Task: estimate the r2SCAN+U result for Sr3ScCrO6 (R-3c).
Answer: bulk over shear modulus 1.65, longitudinal sound speed 6.58 km/s, transverse sound speed 3.81 km/s, mean sound speed 4.23 km/s, Debye temperature 530 K and minimum lattice thermal conductivity 1.4 W/(m K)

Task: estimate the r2SCAN meta-GGA result for Pr2Zn5Pb (Cmcm).
Answer: plasma frequency 2.95 eV, rms Fermi velocity 4.17 ×10⁵ m/s, resistivity times mean free path 26.2 ×10⁻¹⁶ Ω m², lowest plasma frequency 1.90 eV, highest plasma frequency 3.89 eV and resistivity times mean free path along best axis 15.3 ×10⁻¹⁶ Ω m²

Task: estimate the r2SCAN meta-GGA result for PbOs(PO4)2 (C2/m).
Answer: hole mass (along c) 1.0 m_e, hole mass (along b) 2.9 m_e and hole mass (normal to the bc plane) 26 m_e

Task: estimate the r2SCAN+rVV10 result for LaYAg2Bi4 (P4mm).
Answer: field gradient Vzz (La) 2.80 ×10²¹ V/m², field gradient's asymmetry (La) 0.00, quadrupole coupling size (La) 13.9 MHz, highest NQR line (La) 2.99 MHz, field gradient Vzz (Y) 0.03 ×10²¹ V/m² and field gradient Vzz (Ag) 0.41 ×10²¹ V/m²